Co11Mg3As6P (space group Pm, #6) was studied in GGA-PBE, where its computed gap between occupied and unoccupied bands at the sampled k-points (may overestimate the band gap, reported as 0 below 0.1 eV) equals 0.00 eV.